Formula; Space group; Case; Functional; Result
PdAg₂Sn₄; C2/m; -; DFT (r2SCAN); "elastic constant (C44) 29.6 GPa; elastic constant (C55) 19.4 GPa; elastic constant (C66) 26.2 GPa; elastic constant (C15) -11.8 GPa; elastic constant (C25) -4.0 GPa; elastic constant (C35) -9.9 GPa"
Sc₅Au₂In₄; Pbam; -; DFT (r2SCAN); "electrons per atom (filled shells, Sc 3d) 1.9; band centre from the Fermi level (filled shells, Sc 3d) -1.95 eV; electrons per atom (filled shells, Au 5d) 9.5; band centre from the Fermi level (filled shells, Au 5d) -5.59 eV; electrons per atom (filled shells, In 5s) 1.2; band centre from the Fermi level (filled shells, In 5s) -6.02 eV"
K2OsF6; P-3m1; -; DFT (r2SCAN); theoretical band gap 0.74 eV
KFeGaF₆; C2/c; -; r2SCAN+U; volume 15.4 Å³ per atom
Ca₆Bi₂AsP; P2₁/c; -; r2SCAN+rVV10; "shear modulus 21.0 GPa; Young's modulus 53.7 GPa; Poisson ratio 0.28; density 4.01 g/cm³; hydrostatic bulk modulus 39.9 GPa; universal anisotropy index 0.18"
La2Co5Ni5; Pmmm; -; DFT (r2SCAN); "plasma frequency 3.54 eV; rms Fermi velocity 3.10 ×10⁵ m/s; resistivity times mean free path 15.0 ×10⁻¹⁶ Ω m²; lowest plasma frequency 3.13 eV; highest plasma frequency 4.04 eV; resistivity times mean free path along best axis 12.3 ×10⁻¹⁶ Ω m²"
monoclinic rhenium(IV) oxide; P2₁/c; -; DFT (r2SCAN); "plasma frequency 0.44 eV; rms Fermi velocity 1.08 ×10⁵ m/s; resistivity times mean free path 292 ×10⁻¹⁶ Ω m²; lowest plasma frequency 0.40 eV; highest plasma frequency 0.48 eV; resistivity times mean free path along best axis 250 ×10⁻¹⁶ Ω m²"
Cs(NO3)2; C2/c; -; DFT (r2SCAN); volume 16.9 Å³ per atom
Zr3CP; Cmcm; -; DFT (r2SCAN); "colour CIELAB (L*) 75; colour CIELAB (a*) 2; colour CIELAB (b*) 4; colour CIELAB (C*) 4"
Y₂IrCu₃Ga₄; P4̄m2; -; DFT (r2SCAN); resistivity times mean free path along worst axis 32.9 ×10⁻¹⁶ Ω m²
Be(NO3)2·4H2O; I-42d; -; r2SCAN+rVV10; "field gradient Vzz (N) 0.36 ×10²¹ V/m²; field gradient's asymmetry (N) 0.92; quadrupole coupling size (N) 0.176 MHz; highest NQR line (N) 0.173 MHz; field gradient Vzz (Be) 0.00 ×10²¹ V/m²"
ScTa₆Sn₆; P6/mmm; -; DFT (r2SCAN); "states at the Fermi level per eV per atom of its element (Sc 3d) 0.18; states at the Fermi level per eV per atom of its element (Ta 5d) 0.23; states at the Fermi level per eV per atom of its element (Sn 5s) 0.009; states at the Fermi level per eV per atom of its element (Sn 5p) 0.060"
CrP₅O₁₅; Pc; -; r2SCAN+U+rVV10; "field gradient Vzz (Cr) 2.08 ×10²¹ V/m²; field gradient's asymmetry (Cr) 0.77; quadrupole coupling size (Cr) 7.56 MHz; highest NQR line (Cr) 4.14 MHz"
YPt4Ga6; P-6m2; -; DFT (r2SCAN); "mean Bader charge (Y) 1.84 e; mean Bader charge (Pt) -1.35 e; mean Bader charge (Ga) 0.60 e"
Ti₂Ge; I4/mcm; -; DFT (r2SCAN); states at the Fermi level 0.43 per eV per atom
Ti4GaGeN2; P-6m2; -; DFT (r2SCAN); "permittivity at 633 nm (ε1) 4.3; permittivity at 633 nm (ε2) 21"
Sr2Cu2GaAlO7; Ima2; -; r2SCAN shifted to the HSE06 gap; "onset of direct absorption at 1 per μm 3.60 eV; theoretical onset above band gap 0.01 eV; onset of direct absorption at 10 per μm 3.63 eV; direct absorption at 589 nm 0.00 per μm; efficiency of an ideal solar cell 0.5 μm thick by direct absorption 0.9 %"
ZrAs₂Se; P4mm; -; r2SCAN+rVV10; "interband ε2 (0.5 eV) 151; interband ε2 (0.75 eV) 27; interband ε2 (1 eV) 12; interband ε2 (1.25 eV) 8.5; interband ε2 (1.5 eV) 11; interband ε2 (2 eV) 12"
La2Au3ZnAl4; P-4m2; -; DFT (r2SCAN); "permittivity at 633 nm (ε1) -0.38; permittivity at 633 nm (ε2) 14"
C₇H₅MgNO₅; P2₁/c; -; r2SCAN+rVV10; "shear modulus 15.3 GPa; Young's modulus 40.0 GPa; Poisson ratio 0.30; density 1.89 g/cm³; hydrostatic bulk modulus 26.7 GPa; universal anisotropy index 3.0"
Cs₃NpCl₆; C2/m; 237Np nuclear gamma resonance (NGR) spectrum; DFT (r2SCAN); isomer shift against NpAl2 (Np) 30 mm/s
Fr₂Cd₂O₃; C2/m; -; r2SCAN shifted to the HSE06 gap; "theoretical onset above band gap 0.05 eV; onset of direct absorption at 10 per μm 3.13 eV; direct absorption at 589 nm 2.1 per μm; efficiency of an ideal solar cell 0.5 μm thick by direct absorption 21.4 %"
PtCrHfO6; P42nm; -; DFT (r2SCAN); "theoretical least direct gap 0.11 eV; theoretical band gap with spin-orbit coupling 0.10 eV"
Ta₄MoRh; P4/mmm; -; DFT (r2SCAN); "nearest neighbours (Ta–Mo) 2.77 Å; nearest neighbours (Ta–Rh) 2.77 Å"
LuCuAl; P6̄2m; -; DFT (r2SCAN); "electrons per atom (filled shells, Al 3p) 2.5; band centre from the Fermi level (filled shells, Al 3p) -2.77 eV"
Ni₂GeTe; Pmmn; -; DFT (r2SCAN); formation energy -0.17 eV per atom
RuBi₄; P4/nbm; -; r2SCAN+rVV10; "states at the Fermi level per eV per atom of its element (Ru 4d) 0.84; states at the Fermi level per eV per atom of its element (Bi 6s) 0.047; states at the Fermi level per eV per atom of its element (Bi 6p) 0.37"
Ba₂NiPo₃O₁₂; R3̄m; -; DFT (r2SCAN); formation energy -1.29 eV per atom
Gd₄NCl₅; C2/m; -; DFT (r2SCAN); "electron mass (along b) 0.12 m_e; electron mass (along c) 1.7 m_e; electron mass (normal to the bc plane) 15 m_e"
CsMgAlH₆; Imma; -; r2SCAN shifted to the HSE06 gap; "refractive index at 589 nm (along a) 1.92; refractive index at 589 nm (along b) 1.90; refractive index at 589 nm (along c) 1.91"
RbMo₃Se₃; P6₃/m; -; DFT (r2SCAN); "shear modulus 19.0 GPa; Young's modulus 47.9 GPa; Poisson ratio 0.26; density 5.87 g/cm³; hydrostatic bulk modulus 25.1 GPa; universal anisotropy index 5.0"
CsSrAlSe₃; Cmcm; -; r2SCAN+rVV10; "electron mass (along a) 0.20 m_e; electron mass (along c) 0.54 m_e; electron mass (along b) 0.99 m_e"